First-principles data

According to r²SCAN, Na₃Bi₂O₆ (space group P2, #3) has a heat of formation of -1.37 eV atom⁻¹.
At the r²SCAN level, Co₂NiSn₆ (space group Immm, #71) shows a net magnetic moment μ of 0.00 μB per atom.